compound	space group	system	theory	result
CuSSe2SnY	Cmcm	conduction electrons	HSE06+SOC	Seebeck coefficient (1e+18 cm⁻³ doping, 300 K) -627 uV/K; Seebeck coefficient (1e+19 cm⁻³ doping, 300 K) -430 uV/K; Seebeck coefficient (1e+20 cm⁻³ doping, 300 K) -238 uV/K; Seebeck coefficient (1e+21 cm⁻³ doping, 300 K) -72 uV/K
Cu2Se3Si	Cc	holes	HSE06+SOC	Seebeck coefficient (1e+18 cm⁻³ doping, 900 K) 698 uV/K; Seebeck coefficient (1e+19 cm⁻³ doping, 900 K) 500 uV/K; Seebeck coefficient (1e+20 cm⁻³ doping, 900 K) 308 uV/K; Seebeck coefficient (1e+21 cm⁻³ doping, 900 K) 139 uV/K